First-principles data

TiTe2 in P63mc, atomically thin sheet, 4L
functional: vdW-DF-cx
D(E) averaged from about 0.2 eV below to about 0.2 eV above E_F: 0.506 states/eV per atom

CoPdAu2Sn4 in C2/m, (010) face, 10.3 Å thick
functional: DFT-HSE06
D(E) averaged from about 0.2 eV below to about 0.2 eV above E_F: 0.398 states/eV per atom

MgPtPdGe in F-43m, (110) face, 8.8 Å thick
functional: DFT-HSE06
D(E) averaged from about 0.2 eV below to about 0.2 eV above E_F: 0.287 states/eV per atom

Y2NiSi2 in C2/m
functional: HSE03
D(E) averaged from about 0.2 eV below to about 0.2 eV above E_F: 0.654 states/eV per atom

Np2Pd2In in P4/mbm
functional: DFT-HSE06
remark: not the ground state
D(E) averaged from about 0.2 eV below to about 0.2 eV above E_F: 0.497 states/eV per atom
spin polarisation near the Fermi level: 8.27 %
largest local magnetic moment (spin contribution): 3.646 μ_B

Ta4SnC2As in P-6m2
functional: DFT-PBEsol
D(E) averaged from about 0.2 eV below to about 0.2 eV above E_F: 0.404 states/eV per atom
Hill shear modulus: 97.37 GPa
Hill-averaged Young's modulus: 251.8 GPa
elastic stiffness constant C11: 305.2 GPa
elastic stiffness constant C12: 102.4 GPa
elastic stiffness constant C13: 180.3 GPa

Y5AgIn4 in P4/mmm, (101) face, 10.5 Å thick
functional: DFT-HSE06
D(E) averaged from about 0.2 eV below to about 0.2 eV above E_F: 0.641 states/eV per atom

Mg2FeGa3 in P63/mmc, (10-10) surface, 13.5 Å film
functional: DFT-PBEsol
D(E) averaged from about 0.2 eV below to about 0.2 eV above E_F: 0.455 states/eV per atom
largest local magnetic moment (spin contribution): 1.433 μ_B

La2ScTe2S2 in I4/mmm, (100) face, 11.9 Å thick
functional: r²SCAN+D3(BJ)-ATM
remark: doubtful
D(E) averaged from about 0.2 eV below to about 0.2 eV above E_F: 0.463 states/eV per atom

Sc2IrCoGa4 in Amm2, (010) face, 10.2 Å thick
functional: HISS
D(E) averaged from about 0.2 eV below to about 0.2 eV above E_F: 0.522 states/eV per atom

CuAuSn in F-43m, (110) face, 4.3 Å thick
functional: HSEsol
remark: doubtful
D(E) averaged from about 0.2 eV below to about 0.2 eV above E_F: 0.578 states/eV per atom

V2CuGa in P21/m, (010) face, 9.4 Å thick
functional: HISS
D(E) averaged from about 0.2 eV below to about 0.2 eV above E_F: 0.365 states/eV per atom

CeRh2Ge2 in I4/mmm
functional: DFT-r2SCAN
D(E) averaged from about 0.2 eV below to about 0.2 eV above E_F: 0.799 states/eV per atom

Ir8Pd in I4/mmm, (001) surface, 5.7 Å film
functional: DFT-PBEsol
remark: doubtful
D(E) averaged from about 0.2 eV below to about 0.2 eV above E_F: 1.401 states/eV per atom

ScPtAgIn in F-43m
functional: DFT-HSE06
D(E) averaged from about 0.2 eV below to about 0.2 eV above E_F: 0.404 states/eV per atom
average Fermi velocity: 7.049 10⁵ m/s

ScZrRh2 in Fm-3m, (110) face, 4.6 Å thick
functional: DFT-r2SCAN
D(E) averaged from about 0.2 eV below to about 0.2 eV above E_F: 0.708 states/eV per atom

La4CSe3 in P2/c, (110) surface, 10.7 Å film
functional: DFT-r2SCAN
D(E) averaged from about 0.2 eV below to about 0.2 eV above E_F: 0.396 states/eV per atom

Au5Cu4 in I4/mmm, (001) face, 3.6 Å thick
functional: DFT-HSE06
remark: doubtful
D(E) averaged from about 0.2 eV below to about 0.2 eV above E_F: 0.374 states/eV per atom

Sc6Ge2PTe3 in C2/m, (010) face, 17.7 Å thick
functional: DFT-HSE06
D(E) averaged from about 0.2 eV below to about 0.2 eV above E_F: 0.259 states/eV per atom

SrRh2As2 in I4/mmm
functional: r²SCAN+SOC
D(E) averaged from about 0.2 eV below to about 0.2 eV above E_F: 0.646 states/eV per atom

Sr2PdGa10 in I4/mmm, (101) surface, 8.6 Å film
functional: vdW-DF2
D(E) averaged from about 0.2 eV below to about 0.2 eV above E_F: 0.449 states/eV per atom

Ag2CrO2 in P-3m1, (10-10) face, 7.6 Å thick
functional: DFT-r2SCAN
D(E) averaged from about 0.2 eV below to about 0.2 eV above E_F: 0.309 states/eV per atom
spin polarisation near the Fermi level: 69.51 %
largest local magnetic moment (spin contribution): 2.546 μ_B

CuInSn2 in P4/mmm, (110) face, 6.8 Å thick
functional: DFT-PBEsol
D(E) averaged from about 0.2 eV below to about 0.2 eV above E_F: 0.343 states/eV per atom

ZrWCoSi2 in I-4m2, (100) face, 7.5 Å thick
functional: DFT-PBEsol
D(E) averaged from about 0.2 eV below to about 0.2 eV above E_F: 0.771 states/eV per atom
spin polarisation near the Fermi level: -1.25 %
largest local magnetic moment (spin contribution): 0.228 μ_B